- C$_{13}$H$_{13}$F$_{3}$N$_{2}$O$_{2}$ in P$\bar{1}$: r2SCAN+rVV10 number of 2p electrons per nitrogen atom in filled states 3.5, nitrogen 2p band centre (filled states only, valence band top at zero) -5.80 eV, number of 2p electrons per fluorine atom in filled states 5.1, fluorine 2p band centre (filled states only, valence band top at zero) -6.51 eV
- C$_{7}$H$_{4}$N$_{3}$OTl in P2$_{1}$/c: r2SCAN+rVV10 number of 2p electrons per oxygen atom in filled states 4.5, oxygen 2p band centre (filled states only, valence band top at zero) -3.46 eV, number of 2p electrons per nitrogen atom in filled states 3.3, nitrogen 2p band centre (filled states only, valence band top at zero) -4.19 eV, number of 1s electrons per hydrogen atom in filled states 0.7, hydrogen 1s band centre (filled states only, valence band top at zero) -6.29 eV
- Ni5InTe in P4/mmm: DFT-r2SCAN number of 5s electrons per tellurium atom in filled states 1.7, tellurium 5s band centre (filled states only, Fermi level at zero) -13.36 eV, number of 5p electrons per tellurium atom in filled states 4.3, tellurium 5p band centre (filled states only, Fermi level at zero) -5.45 eV
- C$_{16}$H$_{12}$MnN$_{8}$ in C2/c: r2SCAN+rVV10 number of 1s electrons per hydrogen atom in filled states 0.6, hydrogen 1s band centre (filled states only, valence band top at zero) -6.48 eV
- monoclinic Na$_{2}$Co$_{2}$TeO$_{6}$: r2SCAN+U number of 2p electrons per oxygen atom in filled states 5.1, oxygen 2p band centre (filled states only, valence band top at zero) -3.32 eV
- Y$_{12}$Fe$_{6}$Al in Im$\bar{3}$: DFT-r2SCAN number of 4d electrons per yttrium atom in filled states 2.1, yttrium 4d band centre (filled states only, Fermi level at zero) -1.43 eV, number of 3d electrons per iron atom in filled states 6.8, iron 3d band centre (filled states only, Fermi level at zero) -2.23 eV, number of 3p electrons per aluminum atom in filled states 2.7, aluminum 3p band centre (filled states only, Fermi level at zero) -1.43 eV
- Ca3Cu4Zn4 in Immm: DFT-r2SCAN number of 3d electrons per copper atom in filled states 9.9, copper 3d band centre (filled states only, Fermi level at zero) -3.09 eV, number of 3d electrons per zinc atom in filled states 10, zinc 3d band centre (filled states only, Fermi level at zero) -7.42 eV
- scandium hafnium gold nitride ScHf2AuN in P4/mmm: DFT-r2SCAN number of 3d electrons per scandium atom in filled states 1.8, scandium 3d band centre (filled states only, Fermi level at zero) -2.44 eV, number of 5d electrons per hafnium atom in filled states 2.9, hafnium 5d band centre (filled states only, Fermi level at zero) -2.71 eV, number of 5d electrons per gold atom in filled states 9.5, gold 5d band centre (filled states only, Fermi level at zero) -5.14 eV